- Al2ScSi in I-4m2: mBEEF density of states within about 0.4 eV of the Fermi level 0.338 states/eV per atom
- dimolybdenum carbide (Mo2C) in P-31m, point defect Ag_{Mo}, 1 in 18: HSE06 density of states within about 0.4 eV of the Fermi level 0.425 states/eV per atom
- Nb5B2As in Fmmm, neutral N interstitial, 32-atom cell: r²SCAN density of states within about 0.4 eV of the Fermi level 0.309 states/eV per atom
- SnZr2 in Pnma, point defect Zr_{i}^{0}, 24-atom cell: HSE06 density of states within about 0.4 eV of the Fermi level 0.581 states/eV per atom
- MnTaTi2 in P4/mmm, point defect Mo_{Ti}, 1 in 16: BEEF-vdW density of states within about 0.4 eV of the Fermi level 1.055 states/eV per atom
- InRh2V2 in I4/mmm: rev-vdW-DF2 (remark: doubtful: the average over energy may be far from the value at the Fermi level itself, and can even change the other way) density of states within about 0.4 eV of the Fermi level 0.844 states/eV per atom
- Cu2GeS3 in Imm2, O substituting for S (next to 2 Cu and 2 Ge), 1 in 15: r²SCAN density of states within about 0.4 eV of the Fermi level 0.125 states/eV per atom
- Mg3Al13 in Amm2: HSE06 (remark: doubtful: the k-mesh, or the interpolation on it, may be too coarse) density of states within about 0.4 eV of the Fermi level 0.287 states/eV per atom
- ScZr2Fe in P4mm, neutral Zr vacancy (14-fold site), 32-atom cell: OFR2 density of states within about 0.4 eV of the Fermi level 0.992 states/eV per atom
- CuCo2Si2 in P4/mbm, point defect Fe_{Co}, 1 in 12: WC density of states within about 0.4 eV of the Fermi level 0.353 states/eV per atom
- NiLaGeN in P4/nmm, point defect V_{La}^{0}, 32-atom cell: HSE06 density of states within about 0.4 eV of the Fermi level 0.290 states/eV per atom
- ZrHfSe2Te2 in C2/m: MS-B86bl density of states within about 0.4 eV of the Fermi level 0.251 states/eV per atom